Calculated properties

| Crystal | Case | Theory | Density [g/cm³] | Effective polar phonon frequency [cm-1] |
|---|---|---|---|---|
| monoclinic (P21/c) HfO2 with Al on 12.5% of the cation sites and compensating vacancies on 3.12% of the O sites | clamped to the polar phase's (111) plane at 0% biaxial strain, in its own lowest orientation, one quasi-random Hf28Al4O62 cell | r2SCAN+rVV10 | 9.217 | 298 |